DFT results

r²SCAN predicts that tetragonal Al4ZnAg3Y2 (space group P-4m2, No. 115) has a field gradient Vzz (Y) of 3.86 ×10²¹ V/m², a field gradient's asymmetry (Y) of 0.17, a field gradient Vzz (Zn) of -2.43 ×10²¹ V/m², a field gradient's asymmetry (Zn) of 0.00, a quadrupole coupling size (Zn) of 7.18 MHz and a highest NQR line (Zn) of 2.15 MHz. r²SCAN gives tetragonal GaCo2Mg (space group P4/mmm, No. 123) a field gradient Vzz (Mg) of 0.45 ×10²¹ V/m², a field gradient's asymmetry (Mg) of 0.43, a quadrupole coupling size (Mg) of 2.18 MHz, a highest NQR line (Mg) of 0.632 MHz, a field gradient Vzz (Co) of -1.53 ×10²¹ V/m² and a field gradient's asymmetry (Co) of 0.86. r²SCAN gives tetragonal ordered LaGa0.8Al0.2 (space group P4/mmm, No. 123) a field gradient Vzz (Al) of -0.11 ×10²¹ V/m², a field gradient's asymmetry (Al) of 0.00, a quadrupole coupling size (Al) of 0.398 MHz and a highest NQR line (Al) of 0.119 MHz. r2SCAN+rVV10 gives triclinic C4H5O4NS (space group P-1, No. 2) a field gradient Vzz (N) of -8.71 ×10²¹ V/m², a field gradient's asymmetry (N) of 0.56, a quadrupole coupling size (N) of 4.30 MHz, a highest NQR line (N) of 3.83 MHz, a field gradient Vzz (S) of 6.83 ×10²¹ V/m² and a field gradient's asymmetry (S) of 1.